Computed values

## Ge-Ge bond cleavage by F⁻ in the germanium cluster model Ge(OH)3-GeH3 in water, 3 further explicit waters, etchant at 1 mol/L, associative path
r2SCAN-D4/SMD//B3LYP-D4 results
remark: this method missed its lab check; the change with temperature is unreliable; ωB97M-V's barriers for Ge and SiGe are far above those from measured etch rates
log10 of the per-bond transition state theory rate in s⁻¹ at 80 °C in 1 M etchant: -6.1

## a-InGaZnO4 (cooling rate 3 K/ps), O atom (bonded to 2 Ga and 1 Zn; 3.17 Å from the defect) at an O vacancy (charge 0; the missing O was bonded to 1 In, 1 Ga and 2 Zn; nearest metals Ga at 1.7 Å, Zn at 1.7 Å, In at 2.6 Å, Zn at 2.8 Å and Ga at 3.7 Å)
r2SCAN meta-GGA results
remark: such values missed their lab check; a learned potential made the glass
¹⁷O C_Q: 4.76 MHz
η_Q: 0.41

## gas-phase reaction MoCpEt(CO)3 + NH3 → MoCp(NH2)(CO)3 + C2H6
r2SCAN-D4//PBE0-D3(BJ) results
remark: not checked against measurements; the barrier from the reactants' complex may be much higher
Δ‡H (one step, 298 K, from separated reactants): 206.7 kJ mol⁻¹

## bare Mo(110) surface, C atom (in CH3O; bonded to 3 H and O) of reacted MeOH (split into CH3O (on Mo) and H (on Mo)), coverage 0.89 per nm²
r2SCAN ΔSCF on r2SCAN+rVV10 geometries results
remark: not checked against measurements; other products may be lower
core-level C 1s binding-energy shift (relative to C bonded to 3 H and O in gaseous MeOH, after adding the adsorbate-free surface's work function): -1.57 eV
initial-state part of the C 1s shift (relative to C bonded to 3 H and O in gaseous MeOH, after adding the adsorbate-free surface's work function): 1.31 eV
final-state (screening) part of the C 1s shift (relative to C bonded to 3 H and O in gaseous MeOH, after adding the adsorbate-free surface's work function): -2.88 eV